First-principles data

At the ωB97X-D3(BJ) level, the entrance-channel complex of the protolysis ZrCl4(g) + (CH3)2NNH2(g) → Zr(CH3N(CH3)NH)Cl3(g) + HCl(g) (2S+1 = 1) shows a H-Cl internuclear distance for the bond formed in going from reactants to products of 2.80 Å and a Mayer bond order (MBO) of the H–Cl bond created during the reaction of 0.00.
At the ωB97X-D3(BJ) level, the MoOCl3F + HF → MoOCl2F2 + HCl TS (protolysis, gas phase) (singlet PES) shows an incipient H–Cl bond distance of 1.57 Å and a Mayer's bond order for the nascent hydrogen-chlorine bond of 0.47.
According to ωB97X-D3(BJ), the transition state of the gas-phase protolysis Nb(CH3)3Cl2 + CH3OH → Nb(CH3O)(CH3)3Cl + HCl (singlet path) has an incipient H–Cl bond distance of 1.50 Å and a Mayer's bond order for the nascent hydrogen-chlorine bond of 0.60.
According to ωB97X-D3(BJ), the reactant complex of the gas-phase protolysis TiCpCl3 + N2H4 → Ti(NH2NH)CpCl2 + HCl (2S+1 = 1) has a H-Cl internuclear distance for the bond formed in going from reactants to products of 2.48 Å and a Mayer bond order (MBO) of the H–Cl bond created during the reaction of 0.03.
According to ωB97X-D3(BJ), the initial complex formed between Ta(OH)2Cl3 and H2O in the gas phase before protolytic cleavage to Ta(OH)3Cl2 and HCl (2S+1 = 1) has a H-Cl internuclear distance for the bond formed in going from reactants to products of 2.67 Å and a Mayer bond order (MBO) of the H–Cl bond created during the reaction of 0.00.
At the ωB97X-D3(BJ) level, the initial complex formed between InCl2I and HI in the gas phase before protolytic cleavage to InClI2 and HCl (2S+1 = 1) shows a H-Cl internuclear distance for the bond formed in going from reactants to products of 3.10 Å and a Mayer bond order (MBO) of the H–Cl bond created during the reaction of 0.00.